{"compound": "reaction Ir(cyclo[CH2CHCHCHCHCH])(EtCp)* → Ir(EtCp)* + cyclo[CH2CHCHCHCHCH]* on Ir(111)", "method": "rev-vdW-DF2", "remark": "this method missed its lab check", "Ea from the adsorbed reactant [eV]": 0.58}
{"compound": "reaction C2* → 2 C* on Al-terminated γ-TiAl(110)", "method": "rev-vdW-DF2", "remark": "this method missed its lab check; the saddle has no imaginary mode on a rigid slab; the surface itself rearranges; the barrier may be too low, as DFT didn't follow the whole path", "Ea from the adsorbed reactant [eV]": 0.94}
{"compound": "decomposition of surface-bound TiF to Ti* and F* on Si-terminated C54 TiSi2 (111)", "method": "r2SCAN+rVV10//rev-vdW-DF2", "remark": "the same calculation in rev-vdW-DF2 missed its lab check", "Ea from the adsorbed reactant [eV]": 0.99}
{"compound": "dissociation of adsorbed N2 into 2 adsorbed N atoms on Al/Sc-terminated Al3Sc(111)", "method": "r2SCAN+rVV10//rev-vdW-DF2", "remark": "the same calculation in rev-vdW-DF2 missed its lab check", "Ea from the adsorbed reactant [eV]": 0.38, "transition-state level on the energy profile, with the gas-phase reactant as zero [eV]": -0.56}
{"compound": "decomposition of surface-bound CH3OH to surface-bound CH3 and OH on aluminum-terminated RuAl(100)", "method": "r2SCAN+rVV10//rev-vdW-DF2", "remark": "the same calculation in rev-vdW-DF2 missed its lab check; a structure isn't fully relaxed", "Ea from the adsorbed reactant [eV]": 0.88, "transition-state level on the energy profile, with the gas-phase reactant as zero [eV]": 0.03}
{"compound": "reaction Al(N(CH3)2)(CH3)2* → Al(CH3)2* + N(CH3)2* on Mo(321)", "method": "rev-vdW-DF2", "remark": "this method missed its lab check", "Ea from the adsorbed reactant [eV]": 0.10, "transition-state level on the energy profile, with the gas-phase reactant as zero [eV]": -2.92}
{"compound": "reaction Ir(Me-amd)(CO)2* → Ir(Me-amd)(CO)* + CO* on Al/Ir-terminated IrAl(110)", "system": "Me-amd: N,N'-dimethylacetamidinate", "method": "rev-vdW-DF2", "remark": "this method missed its lab check", "Ea from the adsorbed reactant [eV]": 0.40, "transition-state level on the energy profile, with the gas-phase reactant as zero [eV]": -2.64}
{"compound": "*COH → *CO + *H on NiSi2(111) (Si-terminated)", "method": "rev-vdW-DF2", "remark": "this method missed its lab check", "Ea from the adsorbed reactant [eV]": 0.53}
{"compound": "splitting of chemisorbed SiHBr into adsorbed SiH and a bromine adatom on Si-terminated MoSi2(112) with the tetragonal structure", "method": "r2SCAN+rVV10//rev-vdW-DF2", "remark": "the same calculation in rev-vdW-DF2 missed its lab check", "Ea from the adsorbed reactant [eV]": 0.21}
{"compound": "bond scission of adsorbed CH2N that gives CH2* and N* on tungsten (110)", "method": "r2SCAN+rVV10//rev-vdW-DF2", "remark": "the same calculation in rev-vdW-DF2 missed its lab check", "Ea from the adsorbed reactant [eV]": 0.87}
{"compound": "reaction AlCpI2* → AlCpI* + I* on Al-terminated θ-CuAl2(001)", "method": "rev-vdW-DF2", "remark": "this method missed its lab check; an adsorbate has partly split", "Ea from the adsorbed reactant [eV]": 0.18}
{"compound": "the reaction Al(CH3CH(CH2)CH3)3F* → Al(CH3CH(CH2)CH3)2F* + CH3CH(CH2)CH3* on Al/Rh-terminated RhAl(110)", "method": "RPBE//rev-vdW-DF2", "Ea from the adsorbed reactant [eV]": 0.62}